First-principles data

OFR2 run on triclinic MgZn4S4Te (P1) (remark: doubtful: it includes the strain energy of another functional's geometry) finished: energy of mixing from Zn5S4Te and Mg5S4Te in the I-4 structure = 9.560 meV/atom